crystal  case  functional  remark  result
Cl substituting for Al at the metastable form of the coincidence interface of RuAl(110) with O-terminated α-quartz SiO2(0001)  most stable site, one solute atom per 1.26 nm², matched at 10:6 surface cells, rotated by 0°, SiO2 strained by 1.1% and -1%  r²SCAN  an idealized interface, with no sites tried inside the SiO2; the partner has distorted; the clean interface may be only metastable; may not be fully relaxed; the host has moments that may be an artifact; the interface was relaxed in a higher electronic state  nearest Ru neighbour distance from the Cl solute 2.38 angstrom; nearest Al neighbour distance from the Cl solute 2.92 angstrom; nearest O neighbour distance from the Cl solute 3.05 angstrom; nearest Si neighbour distance from the Cl solute 3.25 angstrom; Bader charge of solute Cl -0.55 e; V_Voronoi of the Cl solute 19.1 Å3
gas-phase dissociative ionization e⁻ + AlCl2(OPh) → AlCl(OPh) + Cl⁺ + 2 e⁻  -  PBE0-D3(BJ)//ωB97X-D3(BJ)  not checked against measurements  thermochemical onset at 0 K 17.84 eV